Computed values

palladium disulfide [C2/m] | r²SCAN and r²SCAN+rVV10 | electronic permittivity 16.6 | ionic permittivity 1.60 | refractive index 4.07 | birefringence 1.475 | reflectance below the gap 0.366 | electronic polarisability 11.3 Å³ per formula unit
Ba4In2Te2Se5 [P4/mbm] | HSE06 | electronic permittivity 6.14 | refractive index 2.48 | birefringence 0.139 | reflectance below the gap 0.180 | electronic polarisability 63.3 Å³ per formula unit
Ca2ZnSnO5 [Cmc21] | r2SCAN | electronic permittivity 3.85 | ionic permittivity 8.67 | refractive index 1.96 | birefringence 0.071 | reflectance below the gap 0.105 | electronic polarisability 13.2 Å³ per formula unit
Cu2(OH)3Cl [P21/m] | r²SCAN+rVV10 and HSE06 | electronic permittivity 3.22 | ionic permittivity 3.72 | refractive index 1.79 | birefringence 0.055 | reflectance below the gap 0.081 | electronic polarisability 9.76 Å³ per formula unit [experimental value: refractive index = 1.775 (botallackite, at 589 nm, least principal value); Cu2(OH)3Cl (atacamite, Pnma): size of the birefringence = 0.049 (at 589 nm, gamma minus alpha)]
Y3CrO6 [R-3] | HSE06 | electronic permittivity 3.83 | refractive index 1.96 | birefringence 0.034 | reflectance below the gap 0.105 | electronic polarisability 15.6 Å³ per formula unit
BaVOF4 [Fdd2] | HSE06 | electronic permittivity 2.55 | refractive index 1.60 | birefringence 0.023 | reflectance below the gap 0.053 | electronic polarisability 8.16 Å³ per formula unit
α-GeTe [R3m] | r²SCAN and r²SCAN+rVV10 | electronic permittivity 37.4 | ionic permittivity 45.1 | refractive index 6.12 | birefringence 0.811 | reflectance below the gap 0.517 | electronic polarisability 12.0 Å³ per formula unit [experimental value: electronic permittivity = 36 (295 K), refractive index = 6]
ZnBeSe2 [Cm] | HSE06 | electronic permittivity 5.83 | refractive index 2.41 | birefringence 0.021 | reflectance below the gap 0.172 | electronic polarisability 11.7 Å³ per formula unit